Calculated properties

| Crystal | Space group | Theory | Result |
|---|---|---|---|
| FeO6RaTe | P312 | r2SCAN+U shifted to the HSE06 gap | direct absorption edge (α = 10 μm⁻¹) 1.82 eV; direct-transition absorption coefficient α(589 nm) 8.4 per μm |
| Cs3PaTe8 | I-42m | r2SCAN+rVV10 shifted to the HSE06 gap | direct absorption edge (α = 10 μm⁻¹) 2.15 eV |
| SeSi | Cmc21 | r2SCAN+rVV10 shifted to the HSE06 gap | direct absorption edge (α = 10 μm⁻¹) 2.71 eV; direct-transition absorption coefficient α(589 nm) 5.6 per μm |
| Na2Cu2PuS4 | C2/m | r2SCAN shifted to the HSE06 gap | direct absorption edge (α = 10 μm⁻¹) 1.86 eV; direct-transition absorption coefficient α(589 nm) 19 per μm |